Simulation summary

α-cristobalite SiO2(101) with 4.9 single silanols per nm², band of the skeletal bend at C bonded to O and Ru (mixed with the skeletal bend at Ru bonded to seven C and O; the 3rd highest in wavenumber of 3 such; one mode per cell) at the reacting site before the step O-Ru(C5H5)(CO)2* + H2O → O-Ru(OH)(CO)2* + CpH (earlier: RuCpEt(CO)2 binds at O-H and loses Et as C2H6), 1.6 nm² cell / r²SCAN+rVV10 / share of the named motion in the band 59 %